First-principles data

formula, symmetry, method, spin Hall conductivity σSH from the HSE06 hybrid functional [ħ/e S/cm], HSE06 spin Hall conductivity with spin polarization parallel to the spin current [ħ/e S/cm]
Hf2Zr2O, P-3m1, "HSE06, intrinsic part, bands filled at 300 K", -40, 112
hafnium molybdenum germanide (Hf2MoGe2), "P4/mbm, No. 127", "HSE06, intrinsic part, bands filled at 300 K", -777, 101
Ni-Pd-Sn compound NiPdSn2, "P21/m, No. 11", "HSE06, intrinsic part, bands filled at 300 K", 188, 109
Ta-Rh-Au compound Ta6RhAu, "Pm-3, No. 200", "HSE06, intrinsic part, bands filled at 300 K", -279, 46
tantalum niobium selenide (Ta3NbSe2), "P4mm, No. 99", "HSE06, intrinsic part, bands filled at 300 K", -648, 560
AsTeSe, "C2/m, No. 12", "HSE06, intrinsic part, bands filled at 300 K", -1, 7
ScTa4C4, I4/m, "HSE06, intrinsic part, bands filled at 300 K", -589, 319
bismuth selenide (Bi2Se), "P-3m1, No. 164", "HSE06, intrinsic part, bands filled at 300 K", 252, 100
La3SbTe3, "P21/m, No. 11", "HSE06, intrinsic part, bands filled at 300 K", 0, 0